Calculated properties

We ran DFT-PBEsol on Na2Te5 (C2/m) (remark: without LO-TO splitting) and found that its top zone-centre optical mode is 144 cm-1.

We ran SevenNet-l3i5 (machine-learned potential) on Fe5Ge3 (I4/mcm) (remark: without LO-TO splitting) and found that its top zone-centre optical mode is 363 cm-1.